First-principles data

Q: What does HSE give for CaCdHf$_2$O$_6$ (calcium cadmium hafnium oxide) (R-3)?
A: The formation energy per atom is -3.02 eV per atom.